Q: What does QSGW give for Ca2PdTiO6 (space group P21/c)?
A: The minimum direct band gap (QSGW) is 2.43 eV.

Task: estimate the QSGW result for BaPb2S3 (space group C2/m, No. 12).
Answer: minimum direct band gap (QSGW) 2.65 eV

Q: What does QSGW give for ZnMoO4·H2O (space group P-1, No. 2)?
A: The minimum direct band gap (QSGW) is 7.53 eV.

Task: estimate the QSGW result for strontium thiocyanate (Sr(SCN)2) (space group C2/m, No. 12).
Answer: minimum direct band gap (QSGW) 6.94 eV